Q: What does SevenNet-0 (machine-learned potential) give for Si2GeSn (Pmma) (-0.8% uniaxial strain along [100])?
A: The energy relative to the unstrained cell is 0.280 meV/atom and the uniaxial stress, positive in tension is -0.460 GPa.

Q: What does PET-MAD-S 1.6 (machine-learned potential) give for MgZnO2 (P-3m1) (-2.4% uniaxial strain along [11-20])?
A: The energy relative to the unstrained cell is 4.723 meV/atom and the uniaxial stress, positive in tension is -6.802 GPa.